Calculated properties

Compound, System, Theory, Remark, Bader charge of the reacting H atom at the transition state [e], Bader charge of the reacting Hf atom at the transition state [e]
"hydroxylated monoclinic-phase HfO2 (-111), OH site density 2.3 per nm² terminal plus 2.3 per nm² bridging", "reaction O-H* + Hf(OtBu)4 → O-Hf(OtBu)3* + tBuOH (first ligand exchange), lateral cell area of 1.31 nm²", r2SCAN+rVV10, crowded by its periodic images, 0.62, 2.72